r²SCAN run on Cu₂CdGeTe₂S₂ in Pmn2₁ finished: mass density = 5.49 g/cm^3, energy relative to competing phases = 47 meV atom⁻¹, cohesive energy Ec = 3.23 eV atom⁻¹
r2SCAN+rVV10 run on ilmenite-type zinc metagermanate in R-3 finished: mass density = 6.32 g/cm^3, energy relative to competing phases = 13 meV atom⁻¹, cohesive energy Ec = 4.68 eV atom⁻¹
r²SCAN run on NaSmTe₂ in R-3m finished: mass density = 5.42 g/cm^3, energy relative to competing phases = -104 meV atom⁻¹
r2SCAN+U run on NiMnO₂F₂ in P2/c finished: mass density = 5.03 g/cm^3, energy relative to competing phases = 42 meV atom⁻¹
r²SCAN run on CuGaSeS in Cc finished: mass density = 5.04 g/cm^3, energy relative to competing phases = 5 meV atom⁻¹, cohesive energy Ec = 3.69 eV atom⁻¹
r2SCAN+rVV10 run on CaPbTe₂ in R-3m finished: mass density = 6.26 g/cm^3, energy relative to competing phases = 25 meV atom⁻¹, cohesive energy Ec = 3.76 eV atom⁻¹
r²SCAN run on Tl2PbO4 in Fd-3m finished: mass density = 9.70 g/cm^3, energy relative to competing phases = 29 meV atom⁻¹, cohesive energy Ec = 3.51 eV atom⁻¹
r²SCAN run on Sr₂Ti₃O₈ in Cmmm finished: mass density = 4.89 g/cm^3, energy relative to competing phases = 39 meV atom⁻¹, cohesive energy Ec = 6.49 eV atom⁻¹
r2SCAN+rVV10 run on CsPdSn in Pnma finished: mass density = 6.03 g/cm^3, energy relative to competing phases = -7 meV atom⁻¹, cohesive energy Ec = 3.34 eV atom⁻¹, electronic density of states at the Fermi level N(EF) = 0.20 per eV per atom
r2SCAN+rVV10 run on Tl₂CeSe₃ in P2₁/m finished: mass density = 7.11 g/cm^3, energy relative to competing phases = 24 meV atom⁻¹, cohesive energy Ec = 4.02 eV atom⁻¹
r2SCAN+rVV10 run on β-MnS in F-43m finished: mass density = 3.44 g/cm^3, energy relative to competing phases = -66 meV atom⁻¹, cohesive energy Ec = 4.37 eV atom⁻¹; vs expt.: density 3.27 g/cm³ (β, red, cubic); MnS (Fm-3m): cohesive energy 185 kcal/mol (six-coordinate structure)
r²SCAN run on K₂CuTaSe₄ in Fddd finished: mass density = 4.48 g/cm^3, energy relative to competing phases = -9 meV atom⁻¹, cohesive energy Ec = 4.07 eV atom⁻¹
r²SCAN run on cubic perovskite barium zirconate finished: mass density = 6.18 g/cm^3, energy relative to competing phases = -52 meV atom⁻¹, cohesive energy Ec = 6.85 eV atom⁻¹; vs expt.: density 6.26 g/cm³ (cubic, theoretical (X-ray) density)
r2SCAN+rVV10 run on Cd₅SeS₄ in P2₁ finished: mass density = 4.98 g/cm^3, energy relative to competing phases = 1 meV atom⁻¹, cohesive energy Ec = 2.94 eV atom⁻¹
r²SCAN run on Li₄CaGa₂ in P4₂/mnm finished: mass density = 2.50 g/cm^3, energy relative to competing phases = 77 meV atom⁻¹, cohesive energy Ec = 2.23 eV atom⁻¹, electronic density of states at the Fermi level N(EF) = 0.46 per eV per atom
r2SCAN+rVV10 run on Rb2Zn5As4 in Cmcm finished: mass density = 5.55 g/cm^3, energy relative to competing phases = -7 meV atom⁻¹, cohesive energy Ec = 2.47 eV atom⁻¹
r2SCAN+U run on YVO3 in Pnma finished: mass density = 5.53 g/cm^3, energy relative to competing phases = -48 meV atom⁻¹
r²SCAN run on Ni₄AlGe₃ in R3 finished: mass density = 8.02 g/cm^3, energy relative to competing phases = 118 meV atom⁻¹, cohesive energy Ec = 4.48 eV atom⁻¹, electronic density of states at the Fermi level N(EF) = 0.41 per eV per atom
r²SCAN run on Mn₄Ta₂O₉ in P-3c1 finished: mass density = 6.92 g/cm^3, energy relative to competing phases = -19 meV atom⁻¹, cohesive energy Ec = 6.12 eV atom⁻¹; vs expt.: density 6.81 g/cm³ (hexagonal, Mn4Nb2O9 type, X-ray density)
r²SCAN run on SrZrN₂ in R-3m finished: mass density = 5.89 g/cm^3, energy relative to competing phases = 7 meV atom⁻¹
r²SCAN run on NaGd₂Te₃ in Immm finished: mass density = 6.44 g/cm^3, energy relative to competing phases = 20 meV atom⁻¹, cohesive energy Ec = 4.21 eV atom⁻¹, electronic density of states at the Fermi level N(EF) = 0.39 per eV per atom
rev-vdW-DF2 run on TeSe₄ in Cc finished: mass density = 4.76 g/cm^3, energy relative to competing phases = 144 meV atom⁻¹
r2SCAN+rVV10 run on BaZr₄Te₈ in R-3m finished: mass density = 5.43 g/cm^3, energy relative to competing phases = 39 meV atom⁻¹, cohesive energy Ec = 4.74 eV atom⁻¹, electronic density of states at the Fermi level N(EF) = 0.38 per eV per atom
r2SCAN+rVV10 run on Be₂Sn₂SbP₃ in C2 finished: mass density = 4.53 g/cm^3, energy relative to competing phases = 49 meV atom⁻¹, cohesive energy Ec = 3.70 eV atom⁻¹
r2SCAN+rVV10 run on Sr₃GaP₃ in Cmce finished: mass density = 3.82 g/cm^3, energy relative to competing phases = -47 meV atom⁻¹, cohesive energy Ec = 3.98 eV atom⁻¹
r²SCAN run on LiLa(CN₂)₂ in P2₁/m finished: mass density = 3.67 g/cm^3, energy relative to competing phases = -4 meV atom⁻¹, cohesive energy Ec = 5.86 eV atom⁻¹
r²SCAN run on BaSrCeZrO₆ in P-1 finished: mass density = 5.92 g/cm^3, energy relative to competing phases = 37 meV atom⁻¹, cohesive energy Ec = 6.54 eV atom⁻¹
r2SCAN+rVV10 run on CuGePS in R3m finished: mass density = 4.47 g/cm^3, energy relative to competing phases = -13 meV atom⁻¹, cohesive energy Ec = 4.00 eV atom⁻¹
r²SCAN run on Hf₅GaSn₃ in P6₃/mcm finished: mass density = 11.78 g/cm^3, energy relative to competing phases = -57 meV atom⁻¹, cohesive energy Ec = 5.47 eV atom⁻¹, electronic density of states at the Fermi level N(EF) = 0.53 per eV per atom
r²SCAN run on HfSnSi₄O₁₂ in C2/c finished: mass density = 4.33 g/cm^3, energy relative to competing phases = 71 meV atom⁻¹, cohesive energy Ec = 6.37 eV atom⁻¹
r2SCAN+rVV10 run on Ag₂AsS₂ in Pc finished: mass density = 5.64 g/cm^3, energy relative to competing phases = -9 meV atom⁻¹, cohesive energy Ec = 3.27 eV atom⁻¹; vs expt.: density 5.61 g/cm³ (dervillite)
r2SCAN+U run on MnReF6 in R-3 finished: mass density = 5.20 g/cm^3, energy relative to competing phases = -51 meV atom⁻¹